DFT results

| Formula | Space group | Method | E_f [eV/atom] |
|---|---|---|---|
| ScP3O9 | Cc | r²SCAN | -2.68 |
| titanium tungsten carbide (Ti4WC5) | R-3m | r²SCAN | -0.80 |